DFT results

compound; space group; functional; cohesive energy [eV/atom]; experiment
LiZn2AlO4; I-42m; AFQMC; 4.708; -
InGaBP3; Cm; AFQMC; 3.959; -
CaAl2Se4; I422; AFQMC; 4.186; -
Ba2IBr3; P-4m2; AFQMC; 4.000; -
CsKClI; R3m; AFQMC; 3.066; -
Sr2SBr2; R-3m; AFQMC; 4.263; -
GeS; P21/m; AFQMC; 3.693; GeS (Pnma): cohesive energy 715 kJ/mol (heats of formation)
CaHN; Ama2; AFQMC; 3.852; -
Na2ClBr; P-4m2; AFQMC; 3.094; -
GaAs; -; AFQMC; 3.389; cohesive energy 156 kcal/mol (four-coordinate structure)
KBaSb; F-43m; AFQMC; 2.807; -
NaN3; I4/mcm; AFQMC; 3.934; -
NaH; P6_3/mmc; AFQMC; 1.975; NaH (Fm-3m): cohesive energy 1.99 eV per atom (atomization energy per formula unit)
NaCaAs; F-43m; AFQMC; 2.939; -
GaSbO4; P2_1/c; AFQMC; 4.571; -
Al2S2ClBr; Cm; AFQMC; 4.076; -
GaN; -; AFQMC; 4.605; cohesive energy 204.8 kcal/mol, or 4.44 eV per atom
BaMg2H6; P4/mmm; AFQMC; 2.537; -
InAl3P4; Pmm2; AFQMC; 4.087; -
SrSbAsO6; P312; AFQMC; 4.678; -
SrClBr; P2_1/m; AFQMC; 4.141; -
AsP5; Cm; AFQMC; 3.392; -
BeCdSe2; P-4m2; AFQMC; 3.249; -
Na2HOCl; P21/m; AFQMC; 3.471; -